Simulation summary

r²SCAN on HSE06 geometries predicts that a zirconium atom occupying an aluminum lattice site in AlN (charge 0, spin 1/2, about Cs symmetry, nucleus: Al with 4 N at 1.87 to 1.91 Å, 3.3 Å from the atom with the most spin) has an e²qQ/h of ²⁷Al of -2.93 MHz and a Voronoi atomic spin population ρ of 0.012 electrons. r2SCAN gives the beryllium–manganese complex (Be_{Ga}–Mn_{Ga}) in GaN (charge +1, Cs symmetry, atom: the defect's Be, with 3 N as neighbours) a maximum eigenvalue of the atom's 3×3 on-site Hessian block (all other atoms frozen) of 13.1 eV/Å², a middle eigenvalue of the on-site force-constant matrix with all other atoms held fixed of 12.7 eV/Å² and a self-force constant along the softest principal axis with the rest of the lattice frozen of 5.19 eV/Å². DD-RSH-CAM predicts that a potassium atom occupying a titanium lattice site in tetragonal perovskite BaTiO3 (remark: the perfect host is probably unstable at 0 K) has a r_min(K–O), charge state q = +1 of 2.40 Å, a magnitude of the K displacement from its lattice site for defect charge +1 of 0.41 Å, a r_min(K–O), charge state q = -3 of 2.30 Å and a magnitude of the K displacement from its lattice site for defect charge -3 of 0.07 Å. r²SCAN+rVV10 predicts that MeOH adsorbed on α-quartz SiO2(10-10) with 7.6 vicinal silanols per nm² (coverage 0.76 per nm², intact) has a total Bader charge summed over the adsorbate atoms, net of nuclear charge of 0.04 e and a vacuum-level change caused by the adsorbate of -0.24 eV. rev-vdW-DF2 predicts that a single Zn adatom on bare β-Si3N4(0001) (remark: the same calculation in r2SCAN+rVV10 missed its lab check on metal adatoms; the adatom is metastable, as it's lower once it enters or rearranges the surface; it lies within the top layers, so is no ordinary adatom; the surface is metastable, as it has a lower form) has an atomic adsorption energy with respect to the isolated atom (negative means binding) of -1.400 eV. r²SCAN+rVV10 on rev-vdW-DF2 geometries gives an ordered monolayer of the phosphonic acid C6H7O3P (R-PO(OH)2 → RPO3H* + ½ H2, R = phenyl) on bare β-Mo2N-type tetragonal W2N(001) (molecular coverage 3.64 nm⁻², 2 per periodic cell) (remark: not checked against measurements) a WF of the uncoated surface of 3.92 eV. PBEsol on r²SCAN geometries predicts that vacancy-mediated indium diffusion in Ti2CN in I41/amd (ordered alloy, substitutional on the Ti site, paired with a Ti vacancy) (remark: the same calculation in r2SCAN missed its lab check; diffusion in real samples may be far faster) has a diffusion activation energy at the equilibrium vacancy concentration, bulk Ti reference of 10.25 eV. rev-vdW-DF2 gives an ordered monolayer of the carboxylic acid C13H10O2 (R-COOH → RCOO* + ½ H2, R = biphenyl-4-yl) on clean Co(0001) single-crystal surface (molecular coverage 3.17 nm⁻², 1 per periodic cell) (remark: this kind of calculation missed its lab check; such changes were mostly too negative) a work function change upon coating of -1.32 eV. r2SCAN predicts that Ni substituting for Al at the Σ7 (321)[-111] symmetric tilt grain boundary in CsCl-type RuAl (one solute atom per 1.00 nm²) (remark: not checked against measurements) has an E_seg at the most stable segregation site, relative to a substitutional site in bulk RuAl (negative if bound) of -0.27 eV. r2SCAN gives an O atom (bonded to 3 Ga; 2.79 Å from the defect) at an O vacancy holding one H (charge +1; as H on metal; the missing O was bonded to 3 Ga; nearest metals Ga at 1.9 Å, Ga at 1.9 Å, Ga at 2.2 Å, Ga at 3.2 Å and Ga at 3.4 Å) in amorphous Ga2O3 (remark: such values missed their lab check; a learned potential made the glass) an oxygen-17 quadrupolar coupling C_Q of 5.99 MHz and an EFG tensor asymmetry of 0.37. r²SCAN+rVV10 gives the 8-formula-unit perovskite BaZrO3 cell containing 1 Al in place of Zr and 1 H on interstitial sites (unstressed, most stable arrangement identified, Pm space group) (remark: not checked against measurements; its symmetry isn't settled) an average Ba bond length of 2.941 Å, a minimum first-shell bond length R_min of Ba of 2.814 Å, a Ba effective coordination number of 11.8, a largest deviation of Ba from its ideal lattice site of 0.09 Å, an average Zr bond length of 2.093 Å and a minimum first-shell bond length R_min of Zr of 2.029 Å. LC-ωPBE + transition-state theory with a kT/h prefactor gives a Si DB backed by three N atoms near the GaN(1-100)/Si3N4 interface (4.5 Å into the amorphous Si3N4 from interface 1, total charge 0, reaction: Si• + H2 → Si-H + H) (remark: one path at one site in one model; the released atom ends up bonded, not free; not checked against measurements) a base-10 logarithm of the zero-point-corrected forward rate in s⁻¹ at 125 °C of 8.3 and a base-10 logarithm of the zero-point-corrected forward rate in s⁻¹ at 400 °C of 10.4. a mean-field microkinetic model on rev-vdW-DF2 (worse than guessing on published processes) gives thermal ALD of CuAl2 on Al/Cu-terminated θ-CuAl2(101) from [Cu(iPr-amd)]2, then AlI3, then H2 (doses: 10 Pa for 2 s then 100 Pa for 10 s then 100 Pa for 10 s, with 5 s purges, iPr-amd: N,N'-diisopropylacetamidinate) (remark: this model missed its lab check; growth from the precursor alone may be false; the precursor already loosens a ligand as it lands; the model has no sink for the precursor's carbon, so any that stays limits growth; saturation is unsure, as dense layers rebuild the surface; no growth of CuAl2, with solid C favoured; that may be false, as this functional puts deposition too far uphill) a net areal density of Al atoms added per cycle at 100 °C of 0.00 atoms/nm², a net areal density of Cu atoms added per cycle at 100 °C of 0.039 atoms/nm², a net areal density of Al atoms added per cycle at 200 °C of 0.00 atoms/nm² and a net areal density of Cu atoms added per cycle at 200 °C of 0.058 atoms/nm². r2SCAN gives vacancy-mediated calcium diffusion in Ir in Fm-3m (occupying the Ir lattice site, associated with a missing Ir atom) (remark: not checked against measurements) a migration energy for three-dimensional diffusion of 2.48 eV, a highest saddle-point energy for solute jumps, relative to the most stable solute–vacancy pair of 0.66 eV and a vacancy–solute binding energy, positive for attraction of 0.36 eV. LAK on r²SCAN geometries gives a Zn atom (neighbours O at 1.88, 1.92 and 1.93 Å; nearest metal Zn at 2.80 Å; 2.32 Å from the defect) at an O vacancy with one H 4.2 Å away (charge 0; as H on metal; the missing O was bonded to 2 In and 1 Ga; the metals nearest to the vacant site are Ga at 1.9 Å, Zn at 1.9 Å, Zn at 2.3 Å, In at 3.1 Å and Ga at 3.8 Å) in amorphous In-Ga-Zn-O (In:Ga:Zn = 1:3:2) (remark: a learned potential made the glass; this form is never the stable one in HSE06) a l = 0 component of the spin population in the atom's PAW augmentation sphere of 0.002 electrons, a p-projected spin density integrated over the atomic PAW sphere of 0.007 electrons and an on-site d spin population (PAW sphere) of 0.008 electrons. HSEsol gives the aluminum–tantalum complex (Al_{Sn}–Ta_{Sn}) in rutile SnO2 (ground-state structure at each charge state q) (remark: the supercell may bias an open shell's anisotropy; not checked against measurements) a formation energy shift per percent of tensile biaxial (001) strain, q = +1, at EF = EV of 95 meV/% and a first derivative of the defect formation energy with respect to tensile strain, [100] uniaxial stress, q = +1, Fermi level pinned at the top of the valence band of 19 meV/%. r2SCAN predicts that Bi on Si's site in TiSi in Pnma (remark: not checked against measurements) has a solution energy of Bi relative to bulk Bi and bulk Si of 3.44 eV. r2SCAN gives a Zn atom (neighbours O at 1.94, 1.95 and 2.01 Å; H at 1.66 Å; nearest metal In at 2.94 Å; 1.66 Å from the defect) at an O vacancy with one H 4.4 Å away (charge -1; as H on metal; the missing O was bonded to 2 In and 2 Zn; the metals nearest to the vacant site are In at 1.8 Å, In at 2.0 Å, Zn at 2.2 Å, Zn at 3.2 Å and In at 3.5 Å) in amorphous In-Zn oxide (In:Zn = 2:1) (remark: such values missed their lab check; a learned potential made the glass; the structure isn't a minimum in HSE06; it may ionize in a larger cell; metals trap two of the electrons, and in HSE06 such forms are almost never as stable as charge +1) a ⁶⁷Zn quadrupolar coupling constant C_Q of 16.4 MHz and an EFG tensor asymmetry of 0.36. harmonic transition-state theory on rev-vdW-DF2 gives the reaction AlH3(N(CH3)3)* → AlH2(N(CH3)3)* + H* on Al/Rh-terminated RhAl(110) precovered with 3.0 CH2CHCH2 per nm² (lateral cell area: 1.01 nm²) (remark: this method missed its lab check on clean surfaces' barriers; may be too fast, as any rise to the separated fragments isn't counted) a decadic logarithm of the forward rate coefficient in s⁻¹ at 200 °C of 11.0, a decadic logarithm of the forward rate coefficient in s⁻¹ at 300 °C of 11.3, a decadic logarithm of the forward rate coefficient in s⁻¹ at 400 °C of 11.6 and a log10(reaction probability per collision from the gas) at 300 °C, site blocking by the layer ignored of 0.0. rev-vdW-DF2//r²SCAN+rVV10 gives the ligand transfer O* + GeF4 → O-GeF3* + F*, which hands F to a top Zn atom (originally bonded to 3 O) on clean (10-10)-oriented slab of wurtzite ZnO (A = 1.34 nm² per surface cell) (remark: not checked against measurements; a higher saddle may lie on the way; the saddle covers only a later part of the step; the saddle covers only part of the step) a transition-state energy relative to the final state, ETS − EFS of 0.41 eV. HSE06 gives Si on Zr's site next to Ti on Zr's site in monoclinic ZrO2 in P21/c (in its lowest form at each charge) (remark: the supercell may bias an open shell's anisotropy; not checked against measurements) a lowest eigenvalue of the elastic dipole tensor in charge state -1, with the Fermi level at the VBM (positive for lattice expansion) of -9.5 eV, an elastic dipole P_mid (intermediate eigenvalue, positive for outward expansion of the crystal), charge -1, EF = VBM of -1.4 eV and a P1 in the -1 charge state for EF = Ev (elastic dipole principal values ordered P1 ≥ P2 ≥ P3, positive for dilatation of the crystal) of 3.9 eV. LDA predicts that wurtzite GaN with Li on 16.7% of the cation sites and Ta on 16.7% of the cation sites (stress-free, one quasi-random Ga32Li8Ta8N48 cell, uniform polarization reversal through the layered hexagonal structure) (remark: not checked against measurements) has a switching barrier Eb of 159.9 meV per formula unit and an energy of the switched state relative to the initial state, with the dopant sites unchanged of -4.8 meV per formula unit. r²SCAN on HSE06 geometries predicts that the gallium–gallium complex (Ga_{Si}–Ga_{Si}) in 4H-SiC in P63mc (4H polytype, charge -1, spin 1/2, on the hexagonal site of Si and the hexagonal site of Si, about Cs symmetry, nucleus: C with 3 Si at 1.85 to 1.87 Å and 1 Ga at 2.03 Å, 3.14 Å from the atom with the most spin, mean of 2 alike) has a Voronoi atomic spin population ρ of 0.119 electrons. PBE0-D3(BJ) on r²SCAN+rVV10 geometries predicts that the reaction Ge-Ge + NH3 → Ge-NH2 + H-Ge of one molecule with one Ge-Ge bond in vitreous GeSe (attack on Ge bonded to 2 Se and 1 Ge at one representative 2.64 Å bond, displacing Ge bonded to 2 Se and 2 Ge at 109°, 111° and 131° to the breaking bond) (remark: barely checked against measurements; a learned potential made the glass; other bonds change too; probably about 0.2 eV too low, to judge by coupled cluster on molecules; includes a lasting rearrangement of the glass) has a transition-state energy relative to the gas-phase molecule and pristine glass of 2.52 eV.